Formula & Symmetry & Functional & Result \\
\hline
lanthanum platinum silicide (La$_{2}$PtSi) & P2$_{1}$/m & r2SCAN meta-GGA & mean Bader atomic volume of lanthanum 23.7 Å^3; mean Bader atomic volume of platinum 29.9 Å^3; mean Bader atomic volume of silicon 27.0 Å^3 \\
ScMnNiP2 & I-4m2 & r2SCAN meta-GGA & mean Bader atomic volume of scandium 10.8 Å^3; mean Bader atomic volume of manganese 10.8 Å^3; mean Bader atomic volume of nickel 11.8 Å^3; mean Bader atomic volume of phosphorus 17.2 Å^3 \\